Simulation summary

formula	symmetry	functional	mean distance from the Cd site to its 2 nearest neighbours [Å]
Fe2Cd2Ge2N	C2/m	PBEsol	2.679